Calculated properties

Formula; Symmetry; Case; Functional; Remark; Formation energy [eV per atom]
inverse Heusler Mn2CoSi; -; -; PBEsol; -; -0.42
AuMnS2; P2/c; -; MACE-MPA-0 (machine-learned potential); -; -0.37
SrCu2O2; I41/amd, no. 141; -; vdW-DF-C09; doubtful: it includes the strain energy of another functional's geometry; -1.60
KNaNbCl2Br4; Cm, no. 8; 1 + 1 superlattice; SevenNet-0 (machine-learned potential); -; -1.45
ordered AgZnIn0.5Ga0.5; Pm, no. 6; -; PBEsol; -; 0.03
Ca2Pd2Ga; Fdd2, no. 43; -; r2SCAN; -; -0.79
Hf6Ge2N; P-31m; -; PBEsol; -; -0.47
NaLaNiCuAs2; P3m1, no. 156; 1 + 1 superlattice; SevenNet-l3i5 (machine-learned potential); -; -0.68
Nb6InSn; P-4m2; 2 + 2 superlattice; PBEsol; -; -0.12
CsKAgF5; Pmmm, no. 47; 1 + 1 superlattice; r2SCAN; -; -2.15
HfZrCN; P-6m2, no. 187; 2 + 2 superlattice; RPA@r2SCAN; -; -1.42
Rh6IrPt; P4/mmm, no. 123; 1 + 1 superlattice; r2SCAN; -; -0.02